{"compound": "Ti2Ir3Al2", "space_group": "R-3m, No. 166", "method": "r²SCAN", "Vzz(Ti) [×10²¹ V/m²]": -3.94, "EFG asymmetry (Ti)": 0.00, "size of the Ti NMR quadrupolar coupling CQ [MHz]": 23.5, "highest zero-field quadrupole resonance frequency of the Ti nuclei [MHz]": 5.04, "Vzz(Al) [×10²¹ V/m²]": 2.16, "EFG asymmetry (Al)": 0.00}
{"compound": "KLaSiS4", "space_group": "P21/m, No. 11", "method": "r²SCAN+rVV10", "Vzz(K) [×10²¹ V/m²]": 0.79, "EFG asymmetry (K)": 0.53, "size of the K NMR quadrupolar coupling CQ [MHz]": 1.16, "highest zero-field quadrupole resonance frequency of the K nuclei [MHz]": 0.606, "Vzz(La) [×10²¹ V/m²]": 8.70, "EFG asymmetry (La)": 0.99}
{"compound": "neodymium dioxymonocyanamide", "space_group": "P-3m1, No. 164", "method": "r²SCAN", "Vzz(C) [×10²¹ V/m²]": -4.14, "EFG asymmetry (C)": 0.00, "Vzz(O) [×10²¹ V/m²]": -0.49, "EFG asymmetry (O)": 0.00, "size of the O NMR quadrupolar coupling CQ [MHz]": 0.305, "highest zero-field quadrupole resonance frequency of the O nuclei [MHz]": 0.091}
{"compound": "Mg6NiCoO8", "space_group": "P4/mmm, No. 123", "method": "r²SCAN+U", "Vzz(Ni) [×10²¹ V/m²]": -1.09, "EFG asymmetry (Ni)": 0.03, "size of the Ni NMR quadrupolar coupling CQ [MHz]": 4.27, "highest zero-field quadrupole resonance frequency of the Ni nuclei [MHz]": 2.13, "Vzz(Co) [×10²¹ V/m²]": 10.8, "EFG asymmetry (Co)": 0.10}
{"compound": "Ca2NiAgN", "space_group": "P4/mmm, No. 123", "method": "r²SCAN", "Vzz(Ca) [×10²¹ V/m²]": -5.63, "EFG asymmetry (Ca)": 0.05, "size of the Ca NMR quadrupolar coupling CQ [MHz]": 5.55, "highest zero-field quadrupole resonance frequency of the Ca nuclei [MHz]": 1.19, "Vzz(Ni) [×10²¹ V/m²]": -2.40, "EFG asymmetry (Ni)": 0.00}
{"compound": "ScCuSi", "space_group": "P63mc", "method": "r²SCAN", "Vzz(Sc) [×10²¹ V/m²]": -0.93, "EFG asymmetry (Sc)": 0.00, "size of the Sc NMR quadrupolar coupling CQ [MHz]": 4.96, "highest zero-field quadrupole resonance frequency of the Sc nuclei [MHz]": 1.06, "Vzz(Cu) [×10²¹ V/m²]": 0.93, "EFG asymmetry (Cu)": 0.00}
{"compound": "Na2LuMoO4(PO4)", "space_group": "Ibca, No. 73", "method": "r²SCAN", "Vzz(Na) [×10²¹ V/m²]": -1.58, "EFG asymmetry (Na)": 0.49, "size of the Na NMR quadrupolar coupling CQ [MHz]": 3.98, "highest zero-field quadrupole resonance frequency of the Na nuclei [MHz]": 2.07, "Vzz(Lu) [×10²¹ V/m²]": -6.67, "EFG asymmetry (Lu)": 1}
{"compound": "Zr2AgSn", "space_group": "P4/mmm, No. 123", "method": "r²SCAN", "Vzz(Zr) [×10²¹ V/m²]": 4.74, "EFG asymmetry (Zr)": 0.72, "size of the Zr NMR quadrupolar coupling CQ [MHz]": 20.2, "highest zero-field quadrupole resonance frequency of the Zr nuclei [MHz]": 5.59, "Vzz(Ag) [×10²¹ V/m²]": -6.68, "EFG asymmetry (Ag)": 0.00}